Si(100)-p(2×2) (clean, buckled dimers), Co atom (bonded to 6 C, and to Si of the surface) of intact adsorbed CoCp(CO)2, coverage 0.85 × 10¹⁴ cm⁻² by r²SCAN ΔSCF on r²SCAN+rVV10 geometries (remark: not checked against measurements; partly dissociated, with a bond stretched by over 18%; less sure for a transition metal in a compound) => initial-state part of the Co 2p3/2 shift (relative to Co bonded to 7 C in gaseous CoCp(CO)2) 1.73 eV